We ran DFT-r2SCAN on Pd7PtAg4 in P-1 and found that its shortest Pd–Pd distance is 2.75 Å, its Pd–Ag nearest-neighbor distance is 2.76 Å, its shortest Ag–Ag distance is 2.77 Å and its Pd–Pt nearest-neighbor distance is 2.77 Å.

When triclinic lead pyrophosphate in #2 is calculated with DFT-r2SCAN, the C11 is 122 GPa, the C12 is 18.3 GPa, the C13 is 34.9 GPa, the C22 is 106 GPa, the C23 is 28.6 GPa and the C33 is 107 GPa.